Simulation summary

When Hᵢ-V_{W} in 2H-WSe₂ (P6₃/mmc) (2H polytype, at the measured lattice, charge -2, Cs but nearly C2v symmetry) is calculated with r²SCAN, the mean distance from H to 2 W neighbours (for the defect's H) is 1.869 Å and the net spin moment is 1 μB.